First-principles data

Calculations on an N atom (bonded to 3 Si at 1.71 to 1.74 Å; 4.6 Å from the defect's centre; 1.8 Å into the amorphous Si3N4 from the interface) at an O vacancy (charge 0; 1.4 Å into the amorphous SiO2 from the interface) in a stack of SiO2/Si3N4 stack with PBEsol ΔSCF on HSE06 geometries (remark: atoms' shifts narrowly missed their lab check; one small model of the interface; atoms move off their sites) yield a core-level N 1s binding-energy shift (relative to the same atom without the defect) of -0.19 eV, an initial-state part of the N 1s shift (relative to the same atom without the defect) of -0.19 eV and a final-state (screening) part of the N 1s shift (relative to the same atom without the defect) of 0.00 eV.
Calculations on orthorhombic Pca2_1 Hf0.5Zr0.5O2 with Ga and Sc on 6.25% and 6.25% of the cation sites and compensating V_O on 3.12% of the O sites (stress-free, one quasi-random Hf14Zr14Ga2Sc2O62 cell, uniform polarization reversal through the tetragonal structure) with r2SCAN (remark: not checked against measurements; a more distorted form of the stress-free polar phase is lower; includes an atom's hop to another site) yield a switching barrier of 40.8 meV per formula unit, an energy of the reversed state relative to the start, with the dopants left in place of 31.3 meV per formula unit and a spontaneous polarization (half the charge switched along c) of 42.1 μC/cm².
With r2SCAN with semicore states, we obtain for an In atom (bonded to 6 O at 2.13 to 2.26 Å) in amorphous In-Zn oxide (In:Zn = 1:2) (defect-free, quenched sample 2) (remark: such values missed their lab check, which had only other elements; a learned potential made the glass) a quadrupole coupling C_Q of ¹¹⁵In of 150 MHz.
Calculations on Si:HfO2 in the antipolar Pbca phase, 6.25 cation% Si (clamped to the polar phase's (111) plane at +3% biaxial strain, in its own lowest orientation, one quasi-random Hf30Si2O64 cell) with LDA (remark: not checked against measurements) yield a shortest edge of the pseudocubic cell of 5.016 Å, a middle edge of the pseudocubic cell of 5.044 Å and a longest edge of the pseudocubic cell of 5.208 Å.
With r2SCAN, we obtain for Cl substituting for Ti at the metastable form of the coincidence interface of C54 TiSi2(001) with N-terminated TiN(111) (one solute atom per 1.38 nm², matched at 7:19 surface cells, rotated by 4.2°, TiN strained by -3.1% and -3.6%, with a the shortest axis and c the longest) (remark: not checked against measurements; an idealized interface, with no sites tried inside the TiN; the clean interface may be only metastable; the fracture surfaces are metastable; the host has moments that may be an artifact; the conductor would break within itself first) a free-surface segregation energy from a substitutional site in bulk TiSi2 (negative if bound) (solute on the TiSi2 fracture surface) of -8.17 eV.
With HSE06//r2SCAN+rVV10, we obtain for monolayer MoS2 with 2.9 S per nm² replaced by F (1.40 nm² cell) a shift of the vacuum level from the unmodified surface (against the potential deep in the slab) of 0.13 eV.
Calculations on wz-GaN with a cation-site Gd concentration of 8.33% ((0001) film at +2% biaxial strain, one quasi-random Ga44Gd4N48 cell, uniform polarization reversal through the layered hexagonal structure) with r2SCAN+rVV10 (remark: not checked against measurements) yield a switching barrier of 423.2 meV per formula unit and an energy of the reversed state relative to the start, with the dopants left in place of 0.5 meV per formula unit.
Calculations on C in an interstitial position (C_i) in diamond cubic silicon with G0W0@r2SCAN + r2SCAN relaxation energies (remark: a lower state may be missing; not converged with the cell's size; not checked against measurements) yield a transition level above valence band (+1/0) of 0.55 eV. Measurements on Si (Fd-3m) find a defect level above the valence band of 0.27 eV (for C, interstitial C, donor).
With r2SCAN ΔSCF on r2SCAN+rVV10 geometries, we obtain for a C atom (bonded to 3 H and Si; one of 3 alike) of intact adsorbed SiMe3(NMe2) on bare W(110) (coverage 0.88 per nm²) (remark: not checked against measurements) an initial-state part of the C 1s shift (relative to C bonded to 3 H and Si in gaseous SiMe3(NMe2), after adding the adsorbate-free surface's work function) of 1.88 eV.
Calculations on SiN(CH3)2 adsorbed on Si-terminated t-MoSi2(112) with rev-vdW-DF2 (remark: this method missed its lab check; some starts fell apart, so it may be short-lived) yield a formation energy (against CH4(g), NH3(g), SiH4(g) and H2(g)) of 0.89 eV.
With transition-state theory on ωB97M-V//r2SCAN+rVV10, we obtain for the reaction H(g) + NH2* → NH* + H2(g) (abstraction by a radical) at a surface Si atom on 4H-SiC(11-20), otherwise H-terminated (a neighbouring C bears H, 1.07 nm² cell) (remark: r2SCAN+rVV10 missed its lab check on barriers) a log10 of the rate of crossing the barrier in s⁻¹ (from the gas at 1 Torr, per free site, 1100 °C) of 2.8, a log10 of the rate of crossing the barrier in s⁻¹ (from the gas at 1 Torr, per free site, 1350 °C) of 3.2 and a log10 of the rate of crossing the barrier in s⁻¹ (from the gas at 1 Torr, per free site, 1600 °C) of 3.5.
With B2GP-PLYP-D3(BJ)//ωB97X-D3(BJ), we obtain for the gas-phase dissociative ionization e⁻ + MgH(NHMe) → MgH⁺ + NHMe + 2 e⁻ (remark: not checked against measurements) a thermochemical threshold energy at 0 K of 10.16 eV.
With scalar-relativistic ωB97M-V, we obtain for a free pair of neutral manganese and nickel atoms (lowest electronic state found, relative to the separate atoms) (remark: not checked against measurements) an interaction energy (0.25 Å apart) of 7579.4 eV, an interaction energy (0.3 Å apart) of 4886.8 eV, an interaction energy (0.35 Å apart) of 3326.7 eV, an interaction energy (0.4 Å apart) of 2361.8 eV, an interaction energy (0.45 Å apart) of 1635.0 eV and an interaction energy (0.5 Å apart) of 1138.7 eV.
Calculations on interstitial Ir in α-Al2O3 in R-3c (net spin 0 μB at charge -1 and 1 μB at charge -2) with r2SCAN (remark: the same atoms are lower as another defect; this method missed its lab check) yield a transition level above valence band (-1/-2) of 6.25 eV and a transition level below conduction band (-1/-2) of 0.90 eV.
With HSE06 on r2SCAN geometries, we obtain for a Zn atom (bonded to 5 O at 1.99 to 2.17 Å) in a-GaZnO (Ga:Zn = 2:1) (defect-free, quenched sample 2) (remark: such values missed their lab check; a learned potential made the glass; the sign means little, as η is near 1) a quadrupole coupling C_Q of ⁶⁷Zn of -15.7 MHz.
With DD-r2SCAN, we obtain for Bi on Si's site in beta-Si3N4 in P63/m (in its lowest form at each charge) (remark: the supercell may bias an open shell's anisotropy; not checked against measurements) a slope of the formation energy with tensile biaxial strain in the (001) plane (charge -2, Fermi level at the valence band top) of -435 meV/%, a slope of the formation energy with tensile strain under uniaxial stress along [100] (charge -2, Fermi level at the valence band top, minimum over orientations) of -286 meV/% and a slope of the formation energy with tensile strain under uniaxial stress along [100] (charge -2, Fermi level at the valence band top, maximum over orientations) of -2 meV/%.
With PBEsol, we obtain for the band of the rock of CH3 bonded to Si (the highest in wavenumber of 3 such; 3 modes per cell) at the reacting site after the step Si-H* + SiMe3(NMe2) → Si-SiMe3* + HNMe2 on H:Si0.5Ge0.5(100)-2×1 with both atoms of every dimer singly H-terminated (1.2 nm² cell) (remark: one random arrangement of the alloy; the product may have lower forms) a harmonic wavenumber (intensity-weighted mean) of 817 cm-1.
With PBEsol, we obtain for polar orthorhombic (Pca21) Hf0.5Zr0.5O2 with Cd on 3.12% of the cation sites and compensating vacancies on 1.56% of the O sites (stress-free, one quasi-random Zr16Hf15CdO63 cell, uniform polarization reversal through the tetragonal structure) (remark: not checked against measurements) a switching barrier of 47.2 meV per formula unit, an energy of the reversed state relative to the start, with the dopants left in place of 11.3 meV per formula unit and a spontaneous polarization (half the charge switched along c) of 50.2 μC/cm².
With detailed balance with unit sticking on r2SCAN+rVV10//rev-vdW-DF2, we obtain for adsorbed HCHO on Hf/N-terminated HfN(100) (remark: the same calculation in rev-vdW-DF2 missed its lab check on binding energies; the program warned about an electronic state) a log10 of the desorption rate constant in s⁻¹ (200 °C) of -13.0, a log10 of the desorption rate constant in s⁻¹ (300 °C) of -7.8 and a log10 of the desorption rate constant in s⁻¹ (400 °C) of -4.2.
Calculations on polar orthorhombic (Pca21) ZrO2 with Mo on 12.5% of the cation sites and compensating vacancies on 6.25% of the cation sites (stress-free, one quasi-random Zr26Mo4O64 cell) with r2SCAN (remark: not checked against measurements) yield a mean optical permittivity of 5.13.
With r2SCAN+rVV10//rev-vdW-DF2, we obtain for an adlayer of atomic Br on Al-terminated Al3Ta(110) (1.4 nm² cell) (remark: not checked against measurements; the surface itself rearranges; lies above a mixture of thinner and denser layers in rev-vdW-DF2) a mean formation energy per adsorbate (7.2 per nm², against Br2(g)) of -2.01 eV.
With rev-vdW-DF2, we obtain for *SiCl2CH2CHCH2 → *SiClCH2CHCH2 + *Cl on NiSi2(111) (Si-terminated) (remark: this method missed its lab check) an activation barrier from the adsorbed reactant of 0.67 eV.
Calculations on a Hf atom (bonded to 4 N, and to Mo of the surface) of intact adsorbed Hf(NMe2)4 on bare Mo(110) (coverage 0.89 per nm²) with r2SCAN on r2SCAN+rVV10 geometries yield a Bader charge of Hf (ground state) of 2.12 e, a Bader charge of Hf (with the core hole, counting its charge) of 1.81 e and an adsorbate's gain of Bader electrons with the core hole (which overstates the charge transfer) of 1.08.
Calculations on the second intermediate in the aqueous cleavage of the Si-N bond of Si(NHSiH3)(NH2)2-NHSiH3 (a cluster model of silicon nitride) by F⁻ (3 further explicit waters, etchant at 1 mol/L, associative path; at this point: adduct) with B3LYP-D4/C-PCM yield a Si-N distance (bond to the leaving group) of 2.031 Å, a Si-F distance (new bond) of 1.738 Å and an angle between the new bond and the bond to the leaving group of 179 degrees.